Simulation summary

When YBiO2I2 in P4mm is calculated with r2SCAN meta-GGA, the r2SCAN gap without the coupling is 2.25 eV.
When Rb2CdAsH in P21/m is calculated with r2SCAN meta-GGA, the r2SCAN gap without the coupling is 1.75 eV.
We ran r2SCAN meta-GGA on KCd3Cl7·4H2O in P21/m and found that its r2SCAN gap without the coupling is 4.21 eV.
We ran r2SCAN meta-GGA on CsTl2F7 (cesium thallium fluoride) in Cmmm and found that its r2SCAN gap without the coupling is 2.69 eV.